[a learned potential, on a structure that the potential relaxed and DFT didn't] calcium manganese vanadium oxide Ca2MnVO6 (P21/m): volume by a learned potential, on a structure that it relaxed and DFT didn't = 14.31 Å³ per atom, formation energy by a learned potential, on a structure that it relaxed and DFT didn't = -2.722 eV per atom, energy above rivals by a learned potential, on a structure that it relaxed and DFT didn't = 111 meV per atom
[a learned potential, on a structure that the potential relaxed and DFT didn't] rubidium potassium thallium sulfide RbKTl4S3 (P1): volume by a learned potential, on a structure that it relaxed and DFT didn't = 30.51 Å³ per atom, formation energy by a learned potential, on a structure that it relaxed and DFT didn't = -0.625 eV per atom, energy above rivals by a learned potential, on a structure that it relaxed and DFT didn't = 25 meV per atom
[a learned potential, on a structure that the potential relaxed and DFT didn't] lithium copper gallium germanide Li3Cu2GaGe2 (R3m): volume by a learned potential, on a structure that it relaxed and DFT didn't = 13.83 Å³ per atom, formation energy by a learned potential, on a structure that it relaxed and DFT didn't = -0.203 eV per atom, energy above rivals by a learned potential, on a structure that it relaxed and DFT didn't = 81 meV per atom
[a learned potential, on a structure that the potential relaxed and DFT didn't] CuMgSi3N5 (P21): volume by a learned potential, on a structure that it relaxed and DFT didn't = 10.03 Å³ per atom, formation energy by a learned potential, on a structure that it relaxed and DFT didn't = -1.037 eV per atom, energy above rivals by a learned potential, on a structure that it relaxed and DFT didn't = 85 meV per atom